Task: estimate the r2SCAN meta-GGA result for the lithium platinum silicide Li2PtSi (P42/mmc).
Answer: mean interband contribution to Im ε between 800 and 2500 nm 21.6, mean absorption cross section per unit volume of a small sphere in water at wavelengths from 700 to 1350 nm 6.7 μm² per μm³ and mean absorption cross section per unit volume of a small sphere in water at wavelengths from 400 to 700 nm 19.1 μm² per μm³

Q: What does r2SCAN meta-GGA give for GaB2P3O12 (C2)?
A: The ΔHf is -2.41 eV per atom.

Task: estimate the r²SCAN, of the electrons alone, at long wavelengths result for sodium aluminium diphosphate (P21/c).
Answer: optical birefringence 0.018 and RI 1.566

Q: What does r²SCAN, from the optical spectrum give for SbTe3Th4 (Im-3m)?
A: The ωp,intra is 4.19 eV.

Task: estimate the r2SCAN meta-GGA result for the beryllium gallium selenide BeGa2Se4 (I-42m).
Answer: theoretical direct gap Eg^dir 1.84 eV

Q: What does G₀W₀@r²SCAN give for zinc-blende AlP (F-43m)?
A: The min. Eg^dir (G0W0, r2SCAN start) is 4.49 eV and the ΔEg (direct minus fundamental, G0W0 from r²SCAN) is 1.77 eV.
Experimentally, AlP (F-43m) has a smallest direct gap of 3.62 eV (zincblende, 300 K, excitonic gap, photoluminescence).

Task: estimate the r2SCAN meta-GGA result for the lithium technetium arsenide LiTcAs (P4/nmm) (remark: the magnetic order is undecided).
Answer: highest magnetic moment on any atom 0.67 Bohr magnetons, μ0M 0.17 T, abs((N_↑ − N_↓)/(N_↑ + N_↓)) at EF 21 % and min(E_non-FM) − EFM -0.3 meV per magnetic atom

Q: What does r²SCAN, static, by perturbation theory give for the magnesium gold fluoride MgAu2F12 (P-4m2)?
A: The static SHG d_max (parallel polarizations) is 0.15 pm/V and the static powder d_eff is 0.11 pm/V.